Calculated properties

r2SCAN+rVV10 gives the (110) facet of CoAgCu4 (P4mm, tetragonal) (slab thickness = 3.7 Å) a density of states N(E) averaged over approximately E_F ± 0.2 eV of 0.417 states/eV per atom and a maximum site-projected spin moment of 2.070 μ_B.

DFT-HSE06 gives the (10-11) facet of RuPt (R-3m, rhombohedral) (slab thickness = 7.0 Å) a density of states N(E) averaged over approximately E_F ± 0.2 eV of 0.840 states/eV per atom.

GAM gives a film with its surfaces parallel to the (100) planes of WPt2Ni (approximately 10 Å in thickness, {110}-oriented in the parent tetragonal frame, palladium in place of the outermost nickel) a density of states N(E) averaged over approximately E_F ± 0.2 eV of 0.737 states/eV per atom.

DFT-HSE06 predicts that Heusler ScPd2Al (Fm-3m) has a density of states N(E) averaged over approximately E_F ± 0.2 eV of 0.380 states/eV per atom and a ⟨v_F⟩ of 8.091 10⁵ m/s.

DFT-HSE06 predicts that the (010) facet of In4GaTe5 (Immm, orthorhombic) (slab thickness = 12.3 Å) (remark: doubtful) has a density of states N(E) averaged over approximately E_F ± 0.2 eV of 0.270 states/eV per atom.

DFT-PBEsol predicts that a film with its surfaces parallel to the (10-10) planes of Y3Ni2CuAl3 (roughly 12 angstroms thick, using the ordered phase's crystallographic axes, outermost yttrium atoms replaced by lanthanum) has a density of states N(E) averaged over approximately E_F ± 0.2 eV of 0.777 states/eV per atom.

DFT-r2SCAN predicts that a 2D sheet of SnReS4 (Pmma, orthorhombic) (2-layer-thick film) has a density of states N(E) averaged over approximately E_F ± 0.2 eV of 0.389 states/eV per atom.

DFT-r2SCAN gives the (110) surface of Au8Sn (I4/mmm) (12.5 Å film) a density of states N(E) averaged over approximately E_F ± 0.2 eV of 0.328 states/eV per atom.

DFT-r2SCAN predicts that the (001) surface of CaIrP (P213) (6.1 Å film) has a density of states N(E) averaged over approximately E_F ± 0.2 eV of 0.547 states/eV per atom.

DFT-r2SCAN gives the (110) surface of Mg3Sc4Rh (P4/mmm) (9.2 Å film) (remark: doubtful) a density of states N(E) averaged over approximately E_F ± 0.2 eV of 0.908 states/eV per atom, a spin polarisation near the Fermi level of 23.51 % and a maximum site-projected spin moment of 0.499 μ_B.

vdW-DF gives the (100) facet of Mg2GaAl2 (P2/m, monoclinic) (slab thickness = 13.0 Å) a density of states N(E) averaged over approximately E_F ± 0.2 eV of 0.403 states/eV per atom.

DFT-PBEsol gives a (001) film of Ra2AuO3 (about 13 Å thick (on the ordered crystal's own axes), with Ca for the outermost Ra) a density of states N(E) averaged over approximately E_F ± 0.2 eV of 0.071 states/eV per atom.

r2SCAN+SOC gives the (110) surface of WMoPt4 (P4/mmm) (7.8 Å film) a density of states N(E) averaged over approximately E_F ± 0.2 eV of 0.840 states/eV per atom.

HISS predicts that a film with its surfaces parallel to the (001) planes of RhSb (thickness ≈ 10 Å, Bi substituted for the outermost Sb) has a density of states N(E) averaged over approximately E_F ± 0.2 eV of 0.256 states/eV per atom.

DFT-HSE06 predicts that the (001) facet of RuPd2NiGe2 (P42/nmc, tetragonal) (slab thickness = 12.7 Å) has a density of states N(E) averaged over approximately E_F ± 0.2 eV of 0.551 states/eV per atom.

rev-vdW-DF2 gives a 2D sheet of PtSeTe (P-3m1, trigonal) (layer count 1) a density of states N(E) averaged over approximately E_F ± 0.2 eV of 0.371 states/eV per atom.

rMS-RPBEl predicts that In2Ga2N3As (Cm, monoclinic) has a density of states N(E) averaged over approximately E_F ± 0.2 eV of 0.108 states/eV per atom.

DFT-r2SCAN predicts that the (110) facet of Nb2Sn3 (Cmce, orthorhombic) (slab thickness = 11.2 Å) has a density of states N(E) averaged over approximately E_F ± 0.2 eV of 0.500 states/eV per atom.

DFT-HSE06 gives the (100) surface of HfGaAl (P4/nmm) (5.8 Å film) (remark: doubtful) a density of states N(E) averaged over approximately E_F ± 0.2 eV of 0.555 states/eV per atom.

DFT-PBEsol predicts that the (100) surface of LaAu2Ag2 (I4/mmm) (4.0 Å film) has a density of states N(E) averaged over approximately E_F ± 0.2 eV of 0.806 states/eV per atom.

DFT-HSE06 predicts that the (101) facet of InBi (P4/nmm, tetragonal) (slab thickness = 13.8 Å) (remark: doubtful) has a density of states N(E) averaged over approximately E_F ± 0.2 eV of 0.273 states/eV per atom.

HISS predicts that a (100) film of Sc2Au2Zn3 (about 9 Å thick (on the ordered crystal's own axes), with Pt for the outermost Au) has a density of states N(E) averaged over approximately E_F ± 0.2 eV of 0.361 states/eV per atom.

DFT-r2SCAN predicts that the (10-10) surface of Y3RhAl3Sn2 (P-62m) (18.6 Å film) has a density of states N(E) averaged over approximately E_F ± 0.2 eV of 0.350 states/eV per atom.

DFT-PBEsol predicts that the (11-20) facet of Pt3Cu (R-3m, rhombohedral) (slab thickness = 5.4 Å) has a density of states N(E) averaged over approximately E_F ± 0.2 eV of 1.598 states/eV per atom.

N12 predicts that the (110) surface of HfPd2Ag (P4/mmm) (9.6 Å film) has a density of states N(E) averaged over approximately E_F ± 0.2 eV of 0.433 states/eV per atom.

DFT-r2SCAN gives the (001) facet of ZrVGe (I4/mmm, tetragonal) (slab thickness = 21.6 Å) a density of states N(E) averaged over approximately E_F ± 0.2 eV of 0.537 states/eV per atom.

DFT-PBEsol predicts that the (10-10) facet of MgSc2Pd3 (P-3m1, trigonal) (slab thickness = 11.9 Å) has a density of states N(E) averaged over approximately E_F ± 0.2 eV of 0.609 states/eV per atom.

HSEsol predicts that the (100) facet of α-WB (slab thickness = 7.8 Å) has a density of states N(E) averaged over approximately E_F ± 0.2 eV of 0.438 states/eV per atom.

BEEF-vdW predicts that the (101) facet of Ti5AlSb2 (I4/mcm, tetragonal) (slab thickness = 11.5 Å) has a density of states N(E) averaged over approximately E_F ± 0.2 eV of 1.186 states/eV per atom.

DFT-PBEsol predicts that the (11-20) facet of LiSrZnF6 (P312, trigonal) (slab thickness = 7.7 Å) has a density of states N(E) averaged over approximately E_F ± 0.2 eV of 0.873 states/eV per atom.

DFT-PBEsol predicts that a film with its surfaces parallel to the (100) planes of PtZn3 (thickness ≈ 8 Å, Co substituted for the outermost Pt) (remark: doubtful) has a density of states N(E) averaged over approximately E_F ± 0.2 eV of 0.595 states/eV per atom, a spin polarisation near the Fermi level of -46.59 % and a maximum site-projected spin moment of 0.930 μ_B.

DFT-PBEsol gives the (001) facet of Fe2IrRh6 (C2/m, monoclinic) (slab thickness = 19.3 Å) a density of states N(E) averaged over approximately E_F ± 0.2 eV of 1.317 states/eV per atom, a spin polarisation near the Fermi level of 13.09 % and a maximum site-projected spin moment of 2.959 μ_B.